Calculated properties

Within SCAN, Fe<sub>5</sub>Rh<sub>4</sub>Ni (P4/m) is found to have a net magnetization of 2.11 μB/atom. A sheet of ScFeCl6 (-1% biaxial strain in its plane) was studied in PBE, where its ionization energy equals 7.30 eV. MgCdZn2O4 (R3m) was studied in PET-OMat-S (machine-learned potential), where its cell volume per atom equals 13.4 A^3/atom. Within PBE, VWO<sub>5</sub> (I4mm) is found to have a cell volume per atom of 16.9 A^3/atom.